DFT results

(100)-oriented tetragonal PbLi2GeSe4 surface (I-42m, no. 121), t_film = 3.4 Å by DFT-HSE06 => calculated smallest direct gap 2.581 eV
monoclinic Ga6Zn3Au5Ag (C2/m, no. 12), long dopant–dopant distance by PET-OMat-S (machine-learned potential) => interaction energy of the pair (negative for attraction) -0.020 eV
(010)-oriented orthorhombic MoW2Ta surface (Immm, no. 71), t_film = 8.9 Å by DFT-PBEsol => calculated band gap 0.0 eV
Sc2TiGa9 (P4/mmm), Al substituting for Ga (site 4 of 4), 1 in 18 by MACE-MPA-0 (machine-learned potential) => substitution energy 0.0 eV
vanadium aluminium carbide MAX phase by r2SCAN+rVV10 => density of states within about 0.4 eV of the Fermi level 0.531 states/eV per atom
tetragonal RhZr2Mg (P4mm, no. 99) by DFT-PBEsol => density of states within about 0.4 eV of the Fermi level 0.581 states/eV per atom
(110)-oriented tetragonal Zn2PAt surface (I-42d, no. 122), t_film = 8.5 Å by DFT-r2SCAN => surface energy 0.4 J/m2
monoclinic Hf3N2O3 (Cm, no. 8), P substituting for N (PN) (site 1 of 4), 1 of 8 replaced by DSH => calculated widest gap near the Fermi level 3.895 eV, calculated gap between filled and empty levels 3.895 eV